Simulation summary

When D019 WCo3 (space group P63/mmc) is calculated with DFT (PBEsol), the DOS within ~0.2 eV of EF is 0.738 states/eV per atom, the degree of spin polarisation around EF is -7.02 % and the largest on-site spin moment is 0.319 μ_B.

When HfTi2CN2 (space group P-3m1) is calculated with DFT-LDA, the DOS within ~0.4 eV of EF is 0.316 states/eV per atom.

When a neutral single vacancy (Vac(Si)) (site 3 of 4) in silicon (Si) (space group C2/m) (48-atom supercell) is calculated with SCC-DFTB (tight binding), the calculated widest DOS gap near the Fermi level EF is 0.325 eV and the calculated energy of the lowest unoccupied state relative to the highest occupied state is 0.000 eV. Measurements on undoped Si (Fd-3m) find a band gap of 1.1 eV (bulk).

We ran DFT (PBEsol) on a (111) film of GdPt3 (about 9 Å thick, with Zr for the outermost Gd) and found that its average distance from each atom to its closest neighbor is 2.776 Å, its thickness excluding van der Waals radii is 6.965 Å and its distance from a substituted site to the nearest host atom in the film is 2.739 Å.

We ran DFT (PBEsol) on a neutral As vacancy in Ni2PAs (space group C2/m) (32-atom cell) and found that its DOS within ~0.4 eV of EF is 0.506 states/eV per atom.

When a neutral Al vacancy defect (Vac(Al)) in AlBNSb (space group P3m1) (36-atom supercell) is calculated with r2SCAN meta-GGA, the mean radial displacement of the defect's first coordination shell (positive outward) is 0.420 Å and the largest host-atom relaxation distance is 0.420 Å.

We ran optB88-vdW on a ZrWSi2(010) slab (space group Pmc21) (d_slab = 14.9 Å) and found that its workfunction is 3.77 eV.

When a neutral O vacancy defect (Vac(O)) (site 4 of 4) in Zr2PbBaO6 (space group Amm2) (30-atom supercell) is calculated with HSE06@PBE (remark: doubtful), the calculated widest DOS gap near the Fermi level EF is 2.586 eV.

When a NaKH2(110) slab (space group P4/mmm) (d_slab = 12.8 Å) is calculated with HSE06 hybrid DFT, the E_vac − E_CBM is 0.64 eV.

When a rock-salt titanium nitride(001) slab (space group Fm-3m) (d_slab = 8.4 Å) is calculated with WC (remark: doubtful: it includes the strain energy of another functional's geometry), the surface energy is 1.55 J m⁻².

We ran SCAN on Li replacing Na (Li(Na)) (site 1 of 2) in Na4KCl5 (space group C2/m) (1-in-12 replacement) (remark: doubtful: it includes the strain energy of another functional's geometry) and found that its ΔE_sub is 0.16 eV.

We ran RPBE on the (010) surface of GeSe2O6 (space group P21/c) (7.0 Å film) and found that its E_vac − E_CBM is 4.23 eV.

When MoWS4 (space group C2/m) is calculated with DFT (PBE) (remark: doubtful: it includes the strain energy of another functional's geometry), the formation energy from the elements is -0.91 eV per atom.

We ran DFT (PBEsol) on a SnGeO4(001) slab (space group P21/c) (d_slab = 7.4 Å) and found that its valence band maximum below the vacuum level is 7.41 eV.

When a wurtzite gallium phosphide(10-10) slab (d_slab = 6.7 Å) is calculated with PBE+D3(BJ), the valence band maximum below the vacuum level is 5.36 eV. Measurements on GaP (F-43m) find an ionisation energy of 6.01 eV.

When Ta substituting for Hf in Hf2WTiO8 (space group Cmmm) (1 in 4) is calculated with DFT-LDA (remark: doubtful: the cells may differ in a second way, such as a distortion that only some of them made, so their differences needn't come from the stated change), the ΔE_sub is 2.41 eV.